ordered PbSnSe0.5S1.5 [#139] by mTASK (remark: doubtful: the gap is so narrow that the bands may be inverted) → electron band mass 0.10 m₀
NaGaCr2O8 [#12], +2.4% biaxial strain in the (100) plane by PBEsol → electron band mass 2.30 m₀
ordered Mg0.8Zn0.2Se [#160] by PBEsol → electron band mass 0.16 m₀
PbAg2C2O6 [#147] by rev-vdW-DF2 (remark: doubtful) → electron band mass 0.71 m₀
KN3 [R-3m] by rSCAN → electron band mass 1.04 m₀
B-Ta2O5 [#15], -3% uniaxial strain along [100] by r²SCAN → electron band mass 1.41 m₀
NaCdAsO4 [#82] by HSEsol → electron band mass 0.44 m₀
ordered SnSe0.5Te0.5 [#31], +2.4% uniaxial strain along [100] by TASK → electron band mass 0.23 m₀
AgZnSeH [#166] by PBEsol → electron band mass 0.37 m₀
Si2HCl5 [#14] by r²SCAN+D3(BJ) (remark: doubtful) → electron band mass 2.24 m₀
C7H4NiO2S7 [#15] by HSE06+D3(BJ) → electron band mass 4.91 m₀
monoclinic benzene (C6H6), at 4 GPa by non-SCC DFTB+LJ (tight binding) (remark: doubtful) → electron band mass 7.51 m₀
Cu2CrS4 [#121] by rev-vdW-DF2 (remark: doubtful: the gap is so narrow that the bands may be inverted) → electron band mass 1.47 m₀
BaSnF6 [Fm-3m], -0.8% biaxial strain in the (111) plane by LDA → electron band mass 0.72 m₀
Na2LiCoH6 [#164] by PBEsol+SOC → electron band mass 0.70 m₀
C6H10Br2HgN2S4 [#2] by r²SCAN+D3(BJ) → electron band mass 2.43 m₀
brookite TiO2 [Pbca], +3.6% shear strain between [001] and [100] by PBEsol → electron band mass 1.45 m₀; vs measured: unstrained TiO2 (anatase, I41/amd): electron mass 1 m_e (single crystal)
Pb4CdTe5 [#139] by r²SCAN → electron band mass 0.17 m₀
LaTaN2O [#99] by BEEF-vdW → electron band mass 0.23 m₀
ZnIn4P4Se [#160] by LDA → electron band mass 0.05 m₀
Ba2CdN2 [#139], +1% uniaxial strain along [110] by r²SCAN (remark: doubtful) → electron band mass 0.70 m₀
zinc-blende Si0.5Ge0.5, -1% uniaxial strain along [001] by PBEsol → electron band mass 0.27 m₀
Y4SiO8 [#12], at 6 GPa by PBEsol → electron band mass 0.59 m₀
Ba2NCl [#166] by vdW-DF2 → electron band mass 0.64 m₀
rosiaite-type PbSb2O6, -1.5% biaxial strain in the (0001) plane by PBEsol → electron band mass 0.38 m₀
ordered In0.25Al0.5Ga0.25P0.75Sb0.25 [#46] by PBEsol → electron band mass 0.18 m₀
ordered MoSe0.25Te1.75 [#156], -3.6% biaxial strain in the (0001) plane, other dimensions held by rev-vdW-DF2 (remark: doubtful: two programs disagree under rev-vdW-DF2) → electron band mass 0.44 m₀
C5FeO5 [C2/c], at 2 GPa by r²SCAN+D3(BJ) (remark: doubtful: two programs disagree under rVV10) → electron band mass 3.52 m₀
1T-SnSe2 [P-3m1], +1.5% biaxial strain in the (10-10) plane, other dimensions held by MS-PBEl → electron band mass 0.41 m₀; vs measured: unstrained SnSe2 (trigonal, P-3m1): electron mass 2.9 m_e (density-of-states)
MgC2 [#136], +1.5% biaxial strain in the (100) plane by HSE06 → electron band mass 0.42 m₀
CsKTeSe [P3m1], +1.2% uniaxial strain along [11-20] by mTASK → electron band mass 0.49 m₀
corundum-type In2O3 [R-3c], -3% uniaxial strain along [1-100] by HSE06 → electron band mass 0.21 m₀; vs measured: unstrained In2O3 (cubic, Ia-3): electron mass 0.3 m_e